formula & space group & functional & result \\
\hline
Rb$_4$K$_4$SeS$_3$ & Pm, no. 6 & DFT-r2SCAN & hole eff. mass (directional harmonic avg.) 1.762 m_e; frequency of the highest optical mode at Γ in the computed cell 193.5 cm-1; alloy formation enthalpy from the Pnma parent compounds RbKS and RbKSe 1.934 meV per atom \\
Cd$_2$ZnSe$_2$Te & I$\bar{4}$m2, no. 119 & DFT-PBEsol & hole eff. mass (directional harmonic avg.) 0.137 m_e; shear modulus (VRH average) 17.14 GPa; aggregate Young's modulus Y (VRH) 46.26 GPa; stiffness matrix element C11 80.09 GPa; stiffness matrix element C12 29.82 GPa \\
Ca$_2$AlGa$_3$Te$_8$ (calcium aluminum gallium telluride) & Pm, no. 6 & DFT-PBEsol & hole eff. mass (directional harmonic avg.) 0.414 m_e; shear modulus (VRH average) 17.29 GPa; aggregate Young's modulus Y (VRH) 43.47 GPa; frequency of the highest optical mode at Γ in the computed cell 321.9 cm-1; alloy formation enthalpy from the Cccm parent compounds CaAl$_2$Te$_4$ and CaGa$_2$Te$_4$ 0.396 meV per atom; Voigt-Reuss-Hill Poisson ratio ν$_{VRH}$ 0.257 \\
K$_2$GaBiO$_4$ (potassium gallium bismuth oxide) & P2/m, no. 10 & DFT (LDA) & hole eff. mass (directional harmonic avg.) 0.964 m_e \\
Mg$_2$HgZn$_5$Se$_8$ (magnesium mercury zinc selenide) & P3m1, no. 156 & DFT-PBEsol & hole eff. mass (directional harmonic avg.) 0.291 m_e; shear modulus (VRH average) 20.84 GPa; aggregate Young's modulus Y (VRH) 55.75 GPa; stiffness matrix element C11 86.93 GPa; stiffness matrix element C12 44.09 GPa \\
Mg3Zn3S5Se & P3m1 & DFT (LDA) & hole eff. mass (directional harmonic avg.) 0.403 m_e \\
ScPdAs (scandium palladium arsenide) & F$\bar{4}$3m, no. 216 & mBJ & hole eff. mass (directional harmonic avg.) 0.217 m_e \\
MgCaZn3Se5 & Imm2 & DFT-r2SCAN & hole eff. mass (directional harmonic avg.) 0.897 m_e \\